Crystal & Space group & Case & Theory & Remark & Isotropic ¹⁸¹Ta hyperfine coupling a [MHz] \\
\hline
ordered Hf$_{0.5}$Zr$_{0.5}$O$_2$ & Pc, no. 7 & Ta$_{Hf}$–H$_{i}$ pair, polar orthorhombic phase, Hf and Zr in alternate (001) planes, charge +1, spin 1/2, about C1 symmetry, nucleus: Ta with 7 O at 2.01 to 2.31 Å, part of the defect and with the most spin & hybrid DFT (HSE06) & transition-metal guests' couplings missed their lab check; this charge is never the stable one; much of the isotropic part may be the PAW potential's error; the PAW potential made test molecules' isotropic parts too large; the orbital term is left out, and may be large; the isotropic part lacks core polarization; in a test radical the isotropic part was over 25% off the all-electron value & -443 \\
ferroelectric orthorhombic HfO$_2$ & - & Ta$_{Hf}$–Y$_{Hf}$ pair, charge -1, spin 1/2, about C1 symmetry, nucleus: Ta with 7 O at 1.95 to 2.29 Å, part of the defect and with the most spin & hybrid DFT (HSE06) & transition-metal guests' couplings missed their lab check; much of the isotropic part may be the PAW potential's error; the PAW potential made test molecules' isotropic parts too large; the electron may be partly the host's own; the orbital term is left out, and may be large; the isotropic part lacks core polarization; in a test radical the isotropic part was over 25% off the all-electron value & -480 \\
monoclinic ZrO$_2$ & - & La$_{Zr}$–Ta$_{Zr}$ pair, charge +1, spin 1/2, about C1 symmetry, nucleus: Ta with 7 O at 1.90 to 2.33 Å, part of the defect, 2.12 Å from the atom with the most spin & hybrid DFT (HSE06) & transition-metal guests' couplings missed their lab check; a lower, rearranged state exists; the PAW potential made test molecules' isotropic parts too large; the isotropic part lacks core polarization; in a test radical the isotropic part was over 25% off the all-electron value & -69.9 \\
wurtzite AlN & P63mc & Ta on Al's site, charge -1, spin 3/2, about Cs symmetry, nucleus: Ta with 5 N at 2.08 to 2.79 Å, part of the defect and with the most spin & PBEsol on HSE06 geometries & transition-metal guests' couplings missed their lab check; sensitive to the k-mesh; much of the isotropic part may be the PAW potential's error; the PAW potential made test molecules' isotropic parts too large; rough, as it's sensitive to the k-mesh; the orbital term is left out, and may be large; the isotropic part lacks core polarization & 18.9 \\